Simulation summary

HSE06 gives SrN6 in Fddd (remark: doubtful) an E_form of -0.09 eV per atom. In experiments on it, the formation enthalpy is 8.8 kJ/mol (298 K).